Computed values

Within DD-r2SCAN, the oxygen self-interstitial (O_i) in baddeleyite-type HfO2 (net spin 0 μB at charge +2 and 1 μB at charge +1) (remark: a lower electronic state was found; the host also self-traps holes; such barriers missed their lab check, and real ones can be far lower) is found to have a classical h⁺ capture barrier (CCD curve crossing, q_initial = +1) of 0.12 eV.